Calculated properties

crystal  space group  theory  remark  heat of formation [eV/atom]
BaCuScSe3  #11  vdW-DF3-opt1  doubtful: it includes the strain energy of another functional's geometry  -1.53
ordered Sn0.5Ge0.5Se0.25Te0.75  #160  LDA  doubtful: it includes the strain energy of another functional's geometry  -0.23